Simulation summary

1. InZnGeAs3 in Cm: r2SCAN+rVV10 square root of the a-axis mean-square displacement of Ge at 298 K 0.093 Å, root mean square displacement (RMSD) of Ge along the crystallographic b axis at 298 K 0.094 Å, u_rms,∥c(Ge, 298 K) 0.097 Å, square root of the a-axis mean-square displacement of As at 298 K 0.095 Å, root mean square displacement (RMSD) of As along the crystallographic b axis at 298 K 0.100 Å, u_rms,∥c(As, 298 K) 0.097 Å
2. niobium disulphide (NbS2) in R-3m: r2SCAN+rVV10 luminous transmittance of a 10 nm thick film 57 %
3. ZnYGe in P6_3/mmc, n-type conduction: HSE06+SOC thermopower at 600 K for a doping level of 1e+21 cm⁻³ -12 μV/K
4. Mo2InBi3O12 in C2/c, In-on-Bi antisite defect, Wyckoff site 4e at 0, 0.16, 0.25, growth conditions giving the lowest defect formation energy: r2SCAN with HSE06 band edges formation energy (EF = Eg/2) 1.08 eV
5. SnMnCuSe4 in Imma: r2SCAN+SOC Mn orbital magnetic moment (spin quantization axis along c) 0.022 Bohr magnetons, Mn orbital moment for magnetization along the a axis 0.015 Bohr magnetons
6. PbSe (100) (Fm-3m) covered by IrSi (101) (Pnma): r2SCAN+rVV10 with HSE06 band edges (remark: this method failed a lab check: a barrier's change between two metals on one substrate) n-type SBH 0.03 eV, p-type SBH 0.13 eV
7. Co9Ta2Zr in R-3m: r2SCAN+SOC Zr orbital magnetic moment (spin quantization axis along c) -0.027 Bohr magnetons, Zr orbital moment for magnetization along the a axis -0.041 Bohr magnetons
8. Mg2Co2Si in P4/mbm: r2SCAN+SOC Co orbital magnetic moment (spin quantization axis along c) 0.050 Bohr magnetons
9. Bi3Sr2 in Pnna, n-type conduction: HSE06+SOC thermopower at 300 K for a doping level of 1e+18 cm⁻³ -7 μV/K, thermopower at 300 K for a doping level of 1e+19 cm⁻³ -7 μV/K, thermopower at 300 K for a doping level of 1e+20 cm⁻³ -7 μV/K
10. Sr7ZrB6O18 in R-3, Zr-site Nb: r2SCAN with HSE06 band edges PL FWHM (300 K, hole capture, initial charge 0) 0.79 eV
11. AlZrFe2 in Fm-3m: r2SCAN+SOC Fe orbital magnetic moment (spin quantization axis along c) 0.059 Bohr magnetons, Fe orbital moment for magnetization along the a axis 0.061 Bohr magnetons
12. Ca–In2AsP (110) interface: r2SCAN with HSE06 band edges (remark: this method failed a lab check: a barrier's change between two contacts on one III–V crystal; this method failed a lab check: a barrier's change between two nitrides or other such compounds on Si or Ge) n-type SBH -0.34 eV, p-type SBH 1.09 eV
13. HgMgSe2 in Cm: r2SCAN+rVV10 lattice vibrational free energy at 200 K -9 meV per atom
14. BaInIrO6 in P312: DFT-r2SCAN Fermi-level density of states g(EF) in the presence of SOC 0.33 per eV per atom
15. tetragonal double perovskite barium yttrium tantalate, O-site F, Wyck. 8h, x/a = 0.24, y/b = 0.29, z/c = 0: r2SCAN with HSE06 band edges (remark: further charges may be stable) PL FWHM (300 K, hole capture, initial charge 0) 0.58 eV
16. strontium dodecahydro-closo-dodecaborate (SrB12H12) in P31c, hole carriers: r2SCAN+SOC (remark: The holes are so heavy that they may hop rather than move in bands, which the calculation assumes) (PF/τ)_max (300 K) 17 ×10¹⁰ W/(m K² s), (PF/τ)_max (600 K) 16 ×10¹⁰ W/(m K² s), (PF/τ)_max (900 K) 15 ×10¹⁰ W/(m K² s)
17. cesium hexafluorohafnate (Cs2HfF6) in P-3m1, Cs-site Ba, in the growth regime where the defect forms most readily: r2SCAN with HSE06 band edges (remark: further charges may be stable) defect formation energy ΔHD,q (q = 0, EF = EV) 0.88 eV
18. C14 Fe2Hf: r2SCAN+SOC magnetocrystalline anisotropy constant -0.51 MJ/m³, magnetocrystalline anisotropy energy -0.070 meV per magnetic atom
19. AuIrSr4 in P4/mmm, Ir-193 Moessbauer spectrometry: DFT-r2SCAN QS(Ir) -0.15 mm/s, zz component of the Ir electric-field-gradient tensor in its principal axis system -0.98 ×10²¹ V/m², EFG asymmetry (Ir) 0.00
20. Ir2ScSi2 in I4/mmm: DFT-r2SCAN zz component of the Ir electric-field-gradient tensor in its principal axis system 2.14 ×10²¹ V/m², EFG asymmetry (Ir) 0.00
21. GaCu2BS4 in I-4, S-on-Ga antisite defect: DFT-HSE06 charge-state transition level (+1/0) referenced to the VBM 0.48 eV
22. GaCaSr2 in I-4: DFT-r2SCAN zz component of the Ca electric-field-gradient tensor in its principal axis system -2.28 ×10²¹ V/m², EFG asymmetry (Ca) 0.82, absolute value of eQV_zz/h at the calcium nucleus 2.25 MHz, highest Ca NQR frequency 0.447 MHz, zz component of the Ga electric-field-gradient tensor in its principal axis system 3.06 ×10²¹ V/m², EFG asymmetry (Ga) 0.70
23. Ir2Sr3Sb3 in Cmcm, Ir-193 Moessbauer spectrometry: r2SCAN+rVV10 QS(Ir) 2.20 mm/s, zz component of the Ir electric-field-gradient tensor in its principal axis system 14.3 ×10²¹ V/m², EFG asymmetry (Ir) 0.04
24. Pt2Ni9Co in P4/mmm: r2SCAN+SOC magnetocrystalline anisotropy constant -0.12 MJ/m³, magnetocrystalline anisotropy energy -0.010 meV per magnetic atom
25. Rh5CoTa6 in Immm: DFT-r2SCAN magnetic ordering (Curie) temperature 117 K, mean-field transition temperature TMF 173 K, asymptotic Curie temperature 173 K, total magnon bandwidth W_mag 132 meV
26. Y2Sr3Ge3O12 in Ia-3d, at 300 kelvin: DFT-r2SCAN 50% thermal conductivity accumulation frequency at 100 nm grain size 73 cm-1, 90% thermal conductivity accumulation frequency at 100 nm grain size 176 cm-1
27. Al2Ca5Sb6 in Pbam, interstitial H atom: DD-RSH-CAM charge-state transition level (+1/-1) referenced to the VBM 0.13 eV, charge-state transition level (+1/-1) under the CBM 0.49 eV
28. Ca2AuGa3 in Fmmm: DFT-r2SCAN zz component of the Au electric-field-gradient tensor in its principal axis system 41.0 ×10²¹ V/m², EFG asymmetry (Au) 0.05, absolute value of eQV_zz/h at the gold nucleus 543 MHz, highest Au NQR frequency 272 MHz
29. Sc4C3 (100) (I-43d)/Bi12GeO20 (100) (I23): r2SCAN+rVV10 interface dipole potential 0.34 eV
30. Rb6PaO6 in R-3: DFT-HSE06 calculated electronic band gap 0.60 eV
31. film of LaTaO4 (001) (P2_1/c) on ZnAs (010) (Pbca): r2SCAN+rVV10 with HSE06 band edges hole barrier from LaTaO4 into ZnAs -3.00 eV, electron barrier from ZnAs into LaTaO4 1.07 eV
32. AuPdZr2 in Pmc2_1, Au-197 Moessbauer spectrometry: DFT-r2SCAN QS(Au) 2.75 mm/s, zz component of the Au electric-field-gradient tensor in its principal axis system 25.9 ×10²¹ V/m², EFG asymmetry (Au) 0.10